At the r2SCAN+rVV10 level, a Zr atom (bonded to 3 N and 5 C) of intact adsorbed ZrCp(NMe2)3 on amorphous Al2O3 with 7.2 OH per nm² (coverage 0.45 per nm²) (remark: one small patch, and a learned potential made the glass; the surface is metastable, as it has a lower form; at best metastable, as a reacted form is lower; a bond of the surface opens) shows a min. Zr-N bond distance of 2.04 Å, a longest Zr–N bond length of 2.36 Å, a min. Zr-C bond distance of 2.51 Å, a longest Zr–C bond length of 2.54 Å and a vertical distance above the highest heavy atom of the adsorbate-free surface of 1.7 Å.